DFT results

r2SCAN ΔSCF on r2SCAN+rVV10 geometries predicts that a surface Al atom (bonded to 5 O, and to O of the adsorbate; 2.0 Å below the adsorbate-free surface's top heavy atom) beside intact adsorbed Ti(OiPr)4 on amorphous Al2O3 with 7.2 OH per nm² (coverage 0.45 per nm²) (remark: its lab check passed, but had no case like this; one small patch, and a learned potential made the glass; the surface is metastable, as it has a lower form; its calibration, in a metal, may not carry over; a bond of the surface opens) has a binding energy E_b of the aluminum 2p3/2 level with respect to the vacuum level of the surface without adsorbates (calibrated to one measured line) of 79.81 eV.

PBEsol ΔSCF on r2SCAN+rVV10 geometries predicts that an Al atom (in AlCl2; bonded to 2 Cl, and to 2 O of the surface) of reacted AlCl3 (split into AlCl2 (on O and Zn) and Cl (on Zn)) on hydroxylated wurtzite ZnO(0001), with 5.6 bridging OH per nm² (coverage 0.92 per nm²) (remark: its lab check passed, but had no case like this; the slab has an unscreened polarization field; the slab's own field lowers the top's lines by roughly 0.2 eV against the substrate's; its calibration, in a metal, may not carry over; other products may be lower) has a binding energy E_b of the aluminum 2p3/2 level with respect to the vacuum level of the surface without adsorbates (calibrated to one measured line) of 77.69 eV.

PBEsol ΔSCF on r2SCAN+rVV10 geometries predicts that a surface Al atom (bonded to 9 Al, and to C of the adsorbate; level with the adsorbate-free surface's top heavy atom) beside the adsorbed product of the step Ni(CO)4 → Ni(CO)3* + CO* on bare Al(111) (coverage 0.91 per nm²) (remark: its lab check passed, but had no case like this; the product may have lower forms) has an E_B(Al 2p3/2) (E_F = 0, calibrated to one experimental line) of 72.87 eV and an Al 2p3/2 binding energy shift relative to the substrate peak of 0.23 eV.

r2SCAN ΔSCF on r2SCAN+rVV10 geometries predicts that an Al atom (bonded to 3 C, and to O of the surface) of intact adsorbed AlEt3 on clean (-111)-oriented monoclinic ZrO2 surface (at a coverage of 0.75/nm²) (remark: its lab check passed, but had no case like this; its calibration, in a metal, may not carry over) has a binding energy E_b of the aluminum 2p3/2 level with respect to the vacuum level of the surface without adsorbates (calibrated to one measured line) of 77.18 eV.

HSE06 ΔSCF on r2SCAN+rVV10 geometries predicts that an Al atom (in CH4AlO; bonded to O and C, and to 2 O of the surface) of the adsorbed product of the step O-AlMe2* + H2O → O-AlMe(OH)* + CH4 (earlier: AlMe3 monomer binds at O-H and loses Me as CH4) on hydroxylated (0001) slab of hexagonal La2O3 (OH coverage: 10.0 nm⁻²) (at a coverage of 0.83/nm²) (remark: its lab check passed, but had no case like this; one of several forms of this termination; the surface is metastable, as it has a lower form; its calibration, in a metal, may not carry over; the product may have lower forms; a little less sure, as it converged slowly) has a binding energy E_b of the aluminum 2p3/2 level with respect to the vacuum level of the surface without adsorbates (calibrated to one measured line) of 76.95 eV.

PBEsol ΔSCF on r2SCAN+rVV10 geometries gives an Al atom (bonded to 3 C, and to O of the surface) of intact adsorbed AlMe3 on β-Si3N4(0001) with 6.0 OH and 6.0 NH per nm² (coverage 0.67 per nm²) (remark: its lab check passed, but had no case like this; the surface is metastable, as it has a lower form; its calibration, in a metal, may not carry over) a binding energy E_b of the aluminum 2p3/2 level with respect to the vacuum level of the surface without adsorbates (calibrated to one measured line) of 77.80 eV.

PBEsol ΔSCF on r2SCAN+rVV10 geometries gives a surface Al atom (bonded to 3 N, and to C of the adsorbate; 0.1 Å above the adsorbate-free surface's top heavy atom) beside reacted AlMe2(OiPr) (split into C4H10AlO (on Al and N) and CH3 (on Al)) on clean AlN(10-10) (at a coverage of 0.59/nm²) (remark: its lab check passed, but had no case like this; its calibration, in a metal, may not carry over; other products may be lower) a binding energy E_b of the aluminum 2p3/2 level with respect to the vacuum level of the surface without adsorbates (calibrated to one measured line) of 77.43 eV.

r2SCAN ΔSCF on r2SCAN+rVV10 geometries gives an Al atom (in C2H6Al; bonded to 2 C, and to 2 O of the surface) of the adsorbed product of the step AlMe3 → AlMe2* + Me* on bare r-TiO2(110) (rutile phase) (at a coverage of 0.87/nm²) (remark: its lab check passed, but had no case like this; its calibration, in a metal, may not carry over; the product may have lower forms) a binding energy E_b of the aluminum 2p3/2 level with respect to the vacuum level of the surface without adsorbates (calibrated to one measured line) of 78.50 eV.